{"formula": "monoclinic Zn6MgO7", "sg": "Cm", "case": "biaxially strained by +1.5% in the (001) plane, cell otherwise fixed", "xc": "DFT-PBE", "effective mass of electrons [mₑ]": 0.16}
{"formula": "monoclinic HfGe2Si3N8", "sg": "Pm", "case": "(100) biaxial strain, ε = +0.8%", "xc": "DFT-PBEsol", "effective mass of electrons [mₑ]": 0.41}
{"formula": "orthorhombic NbPb2ScO6", "sg": "Amm2", "xc": "DFT-r2SCAN", "remark": "doubtful", "effective mass of electrons [mₑ]": 1.04}
{"formula": "monoclinic TiSiO4 (titanium orthosilicate)", "sg": "C2", "case": "(001) biaxial strain, ε = +2%", "xc": "DFT-PBE", "remark": "doubtful", "effective mass of electrons [mₑ]": 7.47}
{"formula": "cubic ZnMgY4Se8", "sg": "F-43m", "case": "at p = 1 GPa", "xc": "DFT-PBE", "effective mass of electrons [mₑ]": 0.23}
{"formula": "K2TaNbO6", "sg": "R3m", "case": "+2.25% biaxial strain in the (0001) plane", "xc": "DFT-PBE", "effective mass of electrons [mₑ]": 0.95}
{"formula": "rhombohedral Al2MgS2Se2", "sg": "R-3m", "case": "(0001) biaxial strain, ε = -1.6%", "xc": "SCAN", "effective mass of electrons [mₑ]": 0.42}
{"formula": "monoclinic GaSc4YN6", "sg": "Cm", "case": "(100) biaxial strain, ε = +0.5%", "xc": "DFT-PBEsol", "effective mass of electrons [mₑ]": 0.23}
{"formula": "ScGa2AlN4", "sg": "P3m1", "case": "+2.4% biaxial strain in the (0001) plane", "xc": "DFT (LDA)", "effective mass of electrons [mₑ]": 0.22}
{"formula": "calomel (mercury monochloride)", "xc": "LDA (VWN)", "effective mass of electrons [mₑ]": 0.55}
{"formula": "3C-carborundum", "case": "[110] axis strained uniaxially by +1%", "xc": "PW91", "effective mass of electrons [mₑ]": 0.30, "observed": "unstrained SiC (3C, F-43m): electron mass = 0.32 m_e (conductivity)"}
{"formula": "Sn2Ge2STe3", "sg": "Cm", "xc": "TASK", "remark": "doubtful", "effective mass of electrons [mₑ]": 0.19}
{"formula": "orthorhombic Ti3ZrO8", "sg": "C222", "case": "[010] axis strained uniaxially by +1.5%", "xc": "r²SCAN+rVV10", "effective mass of electrons [mₑ]": 0.72}
{"formula": "Cd2Zn2Se3Te", "sg": "Pm", "xc": "PBE+U", "effective mass of electrons [mₑ]": 0.09}
{"formula": "α-BeCl2", "sg": "Ibam", "case": "+3.6% biaxial strain in the (001) plane", "xc": "DFT (LDA)", "effective mass of electrons [mₑ]": 0.64}
{"formula": "monoclinic CdSnO2", "sg": "Cm", "case": "at the lattice parameters of SnZnO2", "xc": "DFT (LDA)", "effective mass of electrons [mₑ]": 0.23}
{"formula": "In2SeS", "case": "sheet", "xc": "PBE+D3(BJ)", "effective mass of electrons [mₑ]": 0.22}
{"formula": "orthorhombic lanthanum indium oxide", "case": "[010] axis strained uniaxially by -1.5%", "xc": "DFT-PBE", "effective mass of electrons [mₑ]": 0.47}
{"formula": "orthorhombic Al3Sc4N7", "sg": "Immm", "xc": "DFT-PBEsol", "remark": "doubtful", "effective mass of electrons [mₑ]": 0.39}
{"formula": "Y2PbSnO6", "sg": "R-3", "xc": "DFT (LDA)", "effective mass of electrons [mₑ]": 1.11}
{"formula": "rhombohedral SnPbI6", "sg": "R3", "case": "[11-20] axis strained uniaxially by -0.8%", "xc": "PBEsol+D3", "effective mass of electrons [mₑ]": 0.96}
{"formula": "orthorhombic Ga3AlN4", "sg": "Pmm2", "xc": "PBE+D3(BJ)", "effective mass of electrons [mₑ]": 0.18}
{"formula": "alpha-caustic soda", "case": "(001) biaxial strain, ε = +1.5%", "xc": "DFT-PBEsol", "effective mass of electrons [mₑ]": 0.47}
{"formula": "monoclinic CuAgNaF4", "sg": "Pc", "case": "shear strain of +4.5% between the [010] and [001] directions", "xc": "PBEsol+U", "remark": "doubtful", "effective mass of electrons [mₑ]": 2.58}